Computed values

At the DFT-r2SCAN level, CaLa3Pt2 (Pmc21) shows a wavelength of the dip in R(λ) of 410 nm and a reflectance at the dip of 27 %. At the DFT-r2SCAN level, Ga3 Ti4 V2 (C2/m, No. 12) shows a Ti 3d electron count per atom (filled states) of 2.9, an E_F-referenced center of mass of the occupied Ti 3d partial DOS of -1.43 eV, a V 3d electron count per atom (filled states) of 3.9, an E_F-referenced center of mass of the occupied V 3d partial DOS of -1.48 eV, a Ga 4s electron count per atom (filled states) of 1.2 and an E_F-referenced center of mass of the occupied Ga 4s partial DOS of -6.89 eV. According to r2SCAN+rVV10, C₁₄H₈Mn₂N₂O₁₀ (P2₁/c, No. 14) has a density-of-states mass of conduction electrons of 7.4 mₑ, a conduction band effective density of states N_c at 300 K of 5e+20 cm⁻³, an energy offset of the next same-spin conduction band of 0.00 eV, a hole DOS effective mass of 17 mₑ, a 300 K effective density of valence-band states N_V of 1.8e+21 cm⁻³ and a VB1–VB2 splitting in the spin channel of the VBM of 0.00 eV. According to DFT-r2SCAN, Cu2 La8 Pd1 (C2/m, No. 12) has an unscreened Drude plasma energy of 2.45 eV, a minimum unscreened plasma energy over polarizations of 1.88 eV, a ħω of the lowest plasmon of 10.67 eV, a plasmonic FOM (−Re ε/Im ε) at 633 nm of 0.51, an opaque-surface solar absorptance α_sol of 34 % and a fraction of daylight transmitted by a 10-nm-thick film of 23 %. At the DFT-r2SCAN level, YBi2WO8 (Cmmm) shows a plasma frequency ω_p of 1.67 eV, a root mean square (RMS) electron velocity on the Fermi surface of 2.33 ×10⁵ m/s, a ρ·λ of 43.3 ×10⁻¹⁶ Ω m², a smallest principal plasma frequency of 1.46 eV, a plasma frequency along the direction where it is highest of 1.94 eV and a ρ_0λ along the best axis of 34.9 ×10⁻¹⁶ Ω m². According to DFT-r2SCAN, Ba6 Ge5 N2 (Pmmn, No. 59) (remark: metallic, and in good metals electrons carry most of the heat) has a B/G of 1.70, a longitudinal sound velocity of 3.66 km s⁻¹, a shear sound velocity of 2.10 km s⁻¹, an average sound velocity of 2.33 km s⁻¹, a Debye characteristic temperature of 225 K and a minimum phonon thermal conductivity of 0.46 W/m·K. According to DFT-r2SCAN, Ba1 O8 Ti1 V2 (P3̄m1, No. 164) has a bulk modulus of 77 GPa. According to DFT-r2SCAN, tolovkite (IrSbS) (P2₁3, No. 198) has a bulk modulus of 151 GPa. According to DFT-r2SCAN, B1 Co2 Fe2 Y1 (Cmm2, No. 35) has a Fermi-level density of states of 0.40 per eV per atom. At the DFT-r2SCAN level, Tl2CaP2O6 (R-3m) shows a hole effective mass m_h* in the (001) plane of 2.4 mₑ and a m_h* (∥ c) of 0.53 mₑ. At the DFT-r2SCAN level, Mn1 Rh3 (Pmmn, No. 59) shows a Mn 3d partial density of states at the Fermi level per eV per Mn atom of 0.62 and a Rh 4d partial density of states at the Fermi level per eV per Rh atom of 1.36. According to DFT-HSE06, Ce1 Na1 O4 Ti1 (P4/nmm, No. 129) has a largest absolute integrated magnetization in any Ce atomic sphere of 0.94 μ_B. According to r2SCAN+U+rVV10, Cl6 Ni1 Pb1 Rb2 (Fm3̄m, No. 225) has a VB1–VB2 splitting in the spin channel of the VBM of 0.47 eV. At the r2SCAN+U level, Ni5 O24 P6 Te1 (R3, No. 146) shows a V_zz at the Te nucleus of -0.40 ×10²¹ V/m² and a quadrupole asymmetry parameter for tellurium of 0.00. At the DFT-r2SCAN level, Ga1 Hf1 Rh2 (I4/mmm, No. 139) shows a bulk modulus of 206 GPa. According to DFT-r2SCAN, Co1 Ga1 Sn1 (I4/mmm, No. 139) has a ρλ along the worst axis of 32.5 ×10⁻¹⁶ Ω m². According to r2SCAN+U, Ca2VO4 (P21/c) has an E_above_hull of 45 meV atom⁻¹ and a mass density of 3.51 g cm⁻³. According to DFT-r2SCAN, C1 P1 Ti1 V1 (P6₃mc, No. 186) has a Ti 3d partial density of states at the Fermi level per eV per Ti atom of 0.27, a V 3d partial density of states at the Fermi level per eV per V atom of 0.46, a C 2p partial density of states at the Fermi level per eV per C atom of 0.032 and a P 3p partial density of states at the Fermi level per eV per P atom of 0.051. According to r2SCAN+rVV10, Bi12 In1 Pt4 (Im3̄, No. 204) has a volume of 28.4 Å3/atom. At the DFT-HSE06 level, cadmium thiogallate (CdGa₂S₄) shows a calculated minimum direct band gap of 3.30 eV and a calculated band gap with SOC of 3.27 eV. When it is measured, the smallest direct gap is 3.25 eV (thiogallate, 300 K, forbidden transition, optical) and the band gap is 3.54 eV (photoconductivity response). According to DFT-r2SCAN, Al2 Pd3 (P6₃/mmc, No. 194) has a CIELAB lightness L* of 83, an a* (CIELAB colour) of -1, a yellowness (b*) of 3 and a CIELAB chroma C* of 3. According to DFT-r2SCAN, Hf1 N4 Sc4 (I4/m, No. 87) has an Im ε_inter at ħω = 0.5 eV of 35, an Im ε_inter at ħω = 0.75 eV of 17, an Im ε_inter at ħω = 1 eV of 13, an Im ε_inter at ħω = 1.25 eV of 12, an Im ε_inter at ħω = 1.5 eV of 16 and an Im ε_inter at ħω = 2 eV of 7.4. At the DFT-HSE06 level, As1 Co1 Zr1 (Pnma, No. 62) shows a largest absolute integrated magnetization in any Co atomic sphere of 1.23 μ_B. At the DFT-r2SCAN level, Ca4YAg5 (P4/mmm) shows a plasma frequency ω_p of 5.32 eV, a root mean square (RMS) electron velocity on the Fermi surface of 5.90 ×10⁵ m/s, a ρ·λ of 11.3 ×10⁻¹⁶ Ω m², a smallest principal plasma frequency of 4.88 eV, a plasma frequency along the direction where it is highest of 5.53 eV and a ρ_0λ along the best axis of 10.4 ×10⁻¹⁶ Ω m². At the DFT-r2SCAN level, SrGaSi (P63/mmc) shows an Im ε_inter at ħω = 3 eV of 12 and an Im ε_inter at ħω = 5 eV of 7.3. According to DFT-r2SCAN, La1 Zr1 (Pbcm, No. 57) has an optical reflectivity R at 450 nm of 64 %, an optical reflectivity R at 550 nm of 64 %, an optical reflectivity R at 633 nm of 65 % and an optical reflectivity R at 650 nm of 65 %. At the DFT-HSE06 level, Cu2 F6 La1 (C2/m, No. 12) shows a largest absolute integrated magnetization in any Cu atomic sphere of 0.44 μ_B. According to r2SCAN+U, Ba2NdMoO6 (P-1) has a total mag. moment w/o 4f contribution of 0.00 μB per formula unit. At the DFT-r2SCAN level, Co1 Cr1 Ru2 (P4/mmm, No. 123) shows a volume-specific absorption cross-section σ_abs/V of a small sphere in H₂O (400–700 nm) of 7.5 μm²/μm³ and a volume-specific absorption cross-section σ_abs/V of a small sphere in H₂O (700–1350 nm) of 3.0 μm²/μm³. According to r2SCAN+rVV10, Be1 Sb2 (C2/c, No. 15) has a hole effective mass m_h* at 5° from the (100) normal of 0.20 mₑ, a hole effective mass along the b axis of 0.21 mₑ and a hole eff. mass (5° from c) of 0.28 mₑ. At the r2SCAN+U level, Ba4NiTa10O30 (C2) shows a bulk modulus B of 164 GPa. According to DFT-r2SCAN, Ca1 O1 Se1 Zn1 (Pca2₁, No. 29) has a nearest-neighbour bond length d(Zn–O) of 1.94 Å, a nearest-neighbour bond length d(Ca–O) of 2.26 Å and a nearest-neighbour bond length d(Zn–Se) of 2.43 Å.